formula & space group & theory & cohesive energy including spin-orbit coupling [eV per atom] \\
\hline
Na3WO4F & Pnma, no. 62 & DFT (r2SCAN) & 5.01 \\
TaP4S4Cl5 & P-1, no. 2 & r2SCAN+rVV10 & 3.71 \\
C6H16N2S4W & P-1, no. 2 & r2SCAN+rVV10 & 4.20 \\
HfZrS4 & C2/m, no. 12 & r2SCAN+rVV10 & 5.86 \\